wurtzite Al0.67Sc0.33N(0001) film sandwiched between two Al(111) electrodes under short-circuit boundary conditions, 8 cation planes thick, ordered alloy with zigzag chains of the rarer cation, fcc Al strained to fit the film, abrupt single-domain model, polarized from bottom to top, with one N vacancy in the layer of cation plane 5 from the bottom, one per 55 Å², neutral cell by r2SCAN+rVV10 (remark: not checked against measurements; an electrode reconstructed) => defect formation energy of the vacancy (chemical potential from N2 at 0 K, no correction applied) 4.98 eV, net electrons gained by the bottom electrode's host atoms from the defect (QTAIM) 0.24, Bader electron transfer from the defect to the top electrode atoms 0.10
short-circuited Ru(0001)/HfO2(111)/Ru(0001) capacitor with a polar Pca2_1 film, 6 cation planes thick, hcp Ru strained to fit the film, abrupt single-domain model, polarization counted from cubic fluorite, polarized from bottom to top, with one O vacancy just above cation plane 4 from the bottom (by its place in the cubic fluorite), on a site that is fourfold in the bulk, one per 45 Å², neutral cell by RPBE on r2SCAN+rVV10 geometries (remark: not checked against measurements) => defect formation energy of the vacancy (chemical potential from O2 at 0 K, no correction applied) 5.65 eV